{"formula": "orthorhombic CClF3", "sg": "Cmc2_1", "case": "at 3 GPa", "xc": "PBEsol+D3(BJ)", "electron effective mass m* [m₀]": 2.13}
{"formula": "orthorhombic ordered Cd0.25Mg0.75Se", "sg": "Pmm2", "xc": "MACE-MPA-0 (machine-learned potential)", "formation enthalpy [eV atom⁻¹]": -1.10}
{"formula": "tetragonal LiAgCrO4", "sg": "I-4", "case": "+2.4% uniaxial strain along [001]", "xc": "PBEsol", "V/N [Å³/atom]": 14.3}
{"formula": "rhombohedral ordered Sn0.6Ge0.1Si0.3", "sg": "R3m", "xc": "PBEsol", "calculated Eg [eV]": 0.00}